DFT results

formula & case & functional & remark & projectile–nearest-atom separation at 1.2 fs [Å] & projectile–nearest-atom separation at 7.1 fs [Å] & projectile–nearest-atom separation at 13 fs [Å] & projectile–nearest-atom separation at 19 fs [Å] & projectile–nearest-atom separation at 27.9 fs [Å] & projectile–nearest-atom separation at 50.4 fs [Å] \\
\hline
bare amorphous InGaZnO$_{4}$ & one impact of a neutral 25 eV Ar atom, normally incident, aimed 0.86 Å from O at depth 2.0 Å and 1.02 Å from Zn at depth 2.0 Å, substrate temperature 0 K, depths relative to the highest substrate atom, negative above it & r²SCAN molecular dynamics & one trajectory, not a mean; a learned potential made the glass & 3.85 & 3.22 & 2.61 & 2.04 & 1.55 & 2.15 \\